Calculated properties

According to PBEsol + dilute-defect thermodynamics, cubic nickel monoaluminide (NiAl) [Pm-3m, no. 221] (0.2 at.% excess Ni) (remark: the same calculation in r2SCAN missed its lab check on diffusion in compounds) has an effective activation energy for Al vacancy-mediated diffusion at 300 °C (formation + migration) of 2.89 eV, an effective activation energy for Ni vacancy-mediated diffusion at 300 °C (formation + migration) of 3.67 eV, a total effective activation energy Q for diffusion by the Al antisite/vacancy defect pair at 300 °C, sum of formation and migration terms of 6.00 eV, a total effective activation energy Q for diffusion by the Ni antisite/vacancy defect pair at 300 °C, sum of formation and migration terms of 2.85 eV and a Q_eff (300 °C, Ni interstitial, formation + migration) of 3.76 eV.
According to RPBE, bcc vanadium (remark: not checked against measurements) has a squared free-carrier (Drude) plasma energy of 61.7 eV².
According to LC-ωPBE-D3(BJ)/SMD//B3LYP-D4, HF(aq) + Ga(OH)2(OGa(OH)2(H2O))(H2O)(aq) → GaF(OH)2(H2O)(aq) + Ga(OH)3(H2O)(aq) (undissociated molecules at 1 mol/L in pure water, no explicit solvent) (remark: checked against only a few measurements; the continuum hydrates HF too weakly) has a ΔG at 25 °C of -1.1 kJ mol⁻¹.
According to HISS + transition-state theory with r2SCAN prefactors, H_i in a-In-Ga-O (In:Ga = 1:1) (180-atom sample no. 8) (remark: a learned potential made the glass; the activation energy is too high, to judge by measurements; the highest saddle's energy is only estimated) has a log10 diffusion coefficient (cm²/s) of the defect with charge +1 at T = 100 °C of -23.7, a log10 diffusion coefficient (cm²/s) of the defect with charge +1 at T = 200 °C of -18.8, a log10 diffusion coefficient (cm²/s) of the defect with charge +1 at T = 300 °C of -15.6 and a log10 diffusion coefficient (cm²/s) of the defect with charge +1 at T = 400 °C of -13.3.
At the r2SCAN on HSE06 geometries level, P_{O} in α-quartz silica [P3221, no. 154] (charge 0, spin 1/2, about C1 symmetry) shows a total spin population on the O atoms of 0.18 electrons, a total spin population on the P atoms of 0.78 electrons and a total spin population on the Si atoms of 0.04 electrons.
At the r2SCAN + T-matrix and Boltzmann transport level, Mo on Al's site in wurtzite AlN [P63mc] (charge +1, 2 unpaired electrons, no free-carrier scattering, 1e20 defects/cm³, averaged over directions) (remark: this method missed its lab check on dopants that give free carriers; the defect's scattering is probably a little low; leaves out scattering by the defect's spin or reorientation) shows a lattice thermal conductivity at 300 K with a boundary scattering length of 20 nm of 28.9 W m⁻¹ K⁻¹, a lattice thermal conductivity at 300 K with a boundary scattering length of 100 nm of 58.5 W m⁻¹ K⁻¹ and a lattice thermal conductivity at 300 K with a boundary scattering length of 1000 nm of 88.7 W m⁻¹ K⁻¹.
According to ωB97M-V//ωB97X-D3(BJ), Cl-atom loss on electron ionization of gaseous ScCl2(SH) (products: ScCl(SH)⁺ + Cl + 2 e⁻) (remark: not checked against measurements) has a thermochemical threshold at 0 K of 12.07 eV.
According to transition-state theory on PBEsol with r2SCAN+rVV10's prefactor, a single Mo adatom at a close-packed step, with Zn in every second site of its edge, of Mo(110) (remark: the same calculation in r2SCAN+rVV10 missed its lab check on barriers; the adatom is metastable, as it's lower once it enters or rearranges the surface; the added element's arrangement is assumed) has a single-path hop rate of a step-attached adatom along the step foot at 25 °C of 0.37 s⁻¹, a single-path hop rate of a step-attached adatom along the step foot at 100 °C of 130 s⁻¹, a single-path hop rate of a step-attached adatom along the step foot at 250 °C of 110000 s⁻¹ and a single-path hop rate of a step-attached adatom along the step foot at 400 °C of 4.3e+06 s⁻¹.
According to HSE06, the H_{i}-C_{Si} associate in c-silicon (net spin 0 μB at charge +1 and 1 μB at charge 0) (remark: such values missed their lab check) has a ΔE_rel at q = +1, initial geometry q = 0 of 0.10 eV, a Huang–Rhys factor in charge state +1, starting from the geometry of charge state 0 of 3.5, an effective phonon frequency ħΩ for charge state +1 in the +1/0 configuration coordinate diagram of 30 meV, a ΔE_rel at q = 0, initial geometry q = +1 of 0.08 eV, a Huang–Rhys factor in charge state 0, starting from the geometry of charge state +1 of 3.0 and an effective phonon frequency ħΩ for charge state 0 in the +1/0 configuration coordinate diagram of 27 meV.
At the dielectric-dependent range-separated hybrid r2SCAN level, Al on Sn's site in free-standing monolayer 1T-SnSe2 (remark: one charge is never the lowest in HSE06 (negative U); such values missed their lab check) shows a trap level Et − Ev (+/0) of 1.30 eV, a trap depth Ec − Et (+/0) of 1.07 eV, a (+1/0) charge transition level relative to the vacuum level of -5.75 eV, a trap level Et − Ev (0/-) of 0.79 eV, a trap depth Ec − Et (0/-) of 1.58 eV and a (0/-1) charge transition level relative to the vacuum level of -6.26 eV.
According to r2SCAN+rVV10, initially bare (110)-oriented rutile TiO2 after a surface uptake of 3.5 × 10¹⁴ HBr/cm² (1.15 nm² cell) (remark: sensitive to the slab's thickness) has a mean net atomic charge (Bader) before modification, surface Ti that gains 1 added Br neighbours of 2.33 e, a final-state mean Bader charge of surface titanium bonded to 1 added Br of 2.29 e, a mean d(Ti–O) of intact back bonds, pre-modification, surface Ti receiving 1 added Br of 1.911 angstrom and a mean bond distance from surface Ti carrying 1 added Br to its back-bonded O neighbors, intact bonds, after modification of 1.981 angstrom.
At the ωB97X-D3(BJ) level, the gas-phase protolysis BCl3 + NH3 → BCl2NH2 + HCl shows a distance between the B and Cl atoms of the reacting bond in the first reactant of 1.74 angstrom, a Mayer bond order of the reacting B-Cl bond in the first reactant of 1.33, a B Hirshfeld charge (first reactant) of 0.16 e, a reacting H-N bond distance in reactant 2 of 1.01 angstrom and a Mayer bond index for the H-N bond that reacts in the second reactant of 1.00.
According to r2SCAN, Ir_{Ga} in monoclinic IGZO (InGaZnO4) [P2/m, no. 10] (with its cations ordered, in its lowest form at each charge) (remark: the supercell may bias an open shell's anisotropy; not checked against measurements) has a minimum principal component of the elastic dipole tensor, charge state +1, Fermi level at the valence band maximum (positive for expansion) of 4.2 eV, a P2 (principal elastic dipole components ordered P1 ≤ P2 ≤ P3, positive = expansive), q = +1, EF = E_VBM of 8.5 eV and a largest principal value of the elastic dipole tensor in charge state +1 with the Fermi level at the VBM (positive for lattice expansion) of 9.7 eV.
According to HSE06 at r2SCAN's lattice, the N_{i}-H_{i} associate in wurtzite gallium nitride (charge +1, C1 symmetry) has a H···N distance from the defect H atom to the nearest acceptor it points toward of 2.07 angstrom and a length of the defect's N-H bond of 1.029 angstrom.
According to PBE0-D3(BJ), the gas-phase reaction RuCpH(CO)2 → RuCp(CO)2 + H (remark: not checked against measurements) has an enthalpy of bond dissociation at 298 K of 303.3 kJ mol⁻¹ and an entropy of reaction at 298 K and 1 bar of 119 J/(mol K).
At the r2SCAN+rVV10//rev-vdW-DF2 level, surface-bound CH3NCH2 on silicon-terminated CoSi2(111) (remark: the same calculation in rev-vdW-DF2 missed its lab check on binding energies) shows a harmonic Gibbs free energy of adsorption at 10 Pa and 200 °C of -0.36 eV, a harmonic Gibbs free energy of adsorption at 10 Pa and 300 °C of -0.07 eV and a harmonic Gibbs free energy of adsorption at 10 Pa and 400 °C of 0.21 eV.